Simulation summary

Task: estimate the r2SCAN result for In4As3Sb (Cm).
Answer: average distance from the In site to its 4 nearest neighbors 2.696 angstrom

Task: estimate the PBE result for InAl2BN4 (Pm).
Answer: average distance from the In site to its 4 nearest neighbors 2.086 angstrom

Task: estimate the PBE result for InAl2N3 (Cm).
Answer: average distance from the In site to its 4 nearest neighbors 2.125 angstrom

Task: estimate the PBEsol result for NaInI2O6 (Pc) (remark: doubtful: the cell's symmetry or starting geometry may have kept it from a lower structure).
Answer: average distance from the In site to its 4 nearest neighbors 2.078 angstrom

Task: estimate the PBEsol result for InAl7N8 (Cm).
Answer: average distance from the In site to its 4 nearest neighbors 2.090 angstrom

Task: estimate the PBEsol result for GaInB2N4 (Cm).
Answer: average distance from the In site to its 4 nearest neighbors 2.057 angstrom

Q: What does PBEsol give for In3Al5N8 (Pm)?
A: The average distance from the In site to its 4 nearest neighbors is 2.115 angstrom.

Q: What does PBE give for InAlB2N4 (Pm)?
A: The average distance from the In site to its 4 nearest neighbors is 2.135 angstrom.